First-principles data

formula  space group  method  remark  energy relative to the composition-weighted average of IrSbS and IrAsS in their P213 forms [meV/atom]
Ir$_4$Sb$_3$AsS$_4$  #146  LDA  doubtful: it includes the strain energy of another functional's geometry  23.10